First-principles data

We ran r²SCAN+rVV10 on the etch step *GaCl + HCl(g) → *GaCl-Cl + H (on 1 As), where Cl is shared with Ga (HCl splitting its H-Cl bond; once the site has reacted with 1 HCl) on clean GaAs(110) (1.35 nm² cell) (remark: the molecule first splits at other atoms; the saddle covers only a later part of the step) and found that its Ga-Cl distance at the transition state (a bond that the reaction forms) is 2.84 Å and its chlorine–hydrogen separation in the transition state for the bond that breaks is 3.03 Å.